{"formula": "gas-phase dissociative electron attachment e⁻ + AlMe2(CF3) → AlMe(CF3)⁻ + CH3", "xc": "r2SCAN-D4//ωB97X-D3(BJ)", "remark": "not checked against measurements", "thermochemical threshold energy at 0 K [eV]": 1.76}
{"formula": "gas-phase ion-pair formation e⁻ + ZnMe(NC4H8) → Zn(NC4H8)⁺ + CH3⁻ + e⁻", "case": "ligand: pyrrolidino", "xc": "PBE0-D3(BJ)//ωB97X-D3(BJ)", "remark": "not checked against measurements", "thermochemical threshold energy at 0 K [eV]": 10.08}